{"compound": "Pt2Re2Se7Te", "space_group": "#6", "method": "r2SCAN+rVV10", "density of states N(E) averaged over approximately EF ± 0.4 eV [states/eV per atom]": 0.548}
{"compound": "HgBa2Ca2Pd3O8", "space_group": "#123", "method": "LAK", "remark": "doubtful", "density of states N(E) averaged over approximately EF ± 0.4 eV [states/eV per atom]": 0.173}
{"compound": "hafnium niobium vanadium nitride (HfNb4VN6)", "space_group": "#156", "method": "PBE", "density of states N(E) averaged over approximately EF ± 0.4 eV [states/eV per atom]": 0.529}
{"compound": "TiPt4Te6Se4", "space_group": "P3m1", "method": "vdW-DF-cx", "density of states N(E) averaged over approximately EF ± 0.4 eV [states/eV per atom]": 0.387}
{"compound": "tungsten molybdenum nitride (W3Mo5N8)", "space_group": "#156", "system": "+3% biaxial strain in the (0001) plane", "method": "PBE", "remark": "doubtful: the average over energy may be far from the value at the Fermi level itself, and can even change the other way", "density of states N(E) averaged over approximately EF ± 0.4 eV [states/eV per atom]": 0.387}
{"compound": "vanadium tungsten sulfide (VW3S8)", "space_group": "#25", "system": "at 8 GPa", "method": "PBE+D3(BJ)", "density of states N(E) averaged over approximately EF ± 0.4 eV [states/eV per atom]": 0.226}
{"compound": "CuSO4", "space_group": "#31", "experimental value": "CuSO4 (CuSO4 type, Pnma): ordered moment 0.8 μB (for Cu, neutron diffraction)", "method": "PBEsol", "density of states N(E) averaged over approximately EF ± 0.4 eV [states/eV per atom]": 0.365, "spin polarisation of the electronic states near the Fermi level [%]": -29.56, "maximum atom-resolved spin moment [μ_B]": 0.370}
{"compound": "Ga4Al4N7As", "space_group": "Pm", "system": "at 1.5 GPa", "method": "PBE+D3", "density of states N(E) averaged over approximately EF ± 0.4 eV [states/eV per atom]": 0.053}
{"compound": "β-Ta", "space_group": "P42/mnm", "system": "+1% biaxial strain in the (001) plane", "method": "PBE", "density of states N(E) averaged over approximately EF ± 0.4 eV [states/eV per atom]": 0.875, "total energy per atom referenced to zero strain [meV/atom]": 3.285, "mean in-plane stress σ∥ (positive = tensile) [GPa]": 2.835}
{"compound": "hafnium niobium oxide (HfNb3O8)", "space_group": "#71", "system": "-3% biaxial strain in the (001) plane", "method": "PBE", "density of states N(E) averaged over approximately EF ± 0.4 eV [states/eV per atom]": 0.457, "total energy per atom referenced to zero strain [meV/atom]": 38.24, "mean in-plane stress σ∥ (positive = tensile) [GPa]": -18.04}
{"compound": "Ti7TaSiC3", "space_group": "#8", "system": "+1.5% shear strain between [001] and [010]", "method": "PBEsol", "density of states N(E) averaged over approximately EF ± 0.4 eV [states/eV per atom]": 0.677, "total energy per atom referenced to zero strain [meV/atom]": 0.121, "shear stress [GPa]": 0.183}
{"compound": "ScTi4TaGa8", "space_group": "C2/m", "system": "-1% uniaxial strain along [001]", "method": "WC", "density of states N(E) averaged over approximately EF ± 0.4 eV [states/eV per atom]": 0.678}